Simulation summary

Compound  Symmetry  Case  Functional  Remark  Result
β-Ga2O3  C2/m  Na on Ga's site, on the Ga site with 6 O neighbours at a mean 2.00 Å, net spin 1 μB at charge -1 and 0 μB at charge -2  DD-r2SCAN  the host also self-traps holes; such values missed their lab check  emission FWHM at 0 K for hole capture in charge state -2 0.52 eV
4H-SiC  -  carbon-site aluminum, on the hexagonal site of C, net spin 1 μB at charge 0 and 0 μB at charge -1, in a metastable form at charge -1  r2SCAN  the same atoms are lower as another defect; such values missed their lab check  emission bandwidth at 0 K for electron capture by a center of charge 0 0.37 eV; emission FWHM at 0 K for hole capture in charge state -1 0.36 eV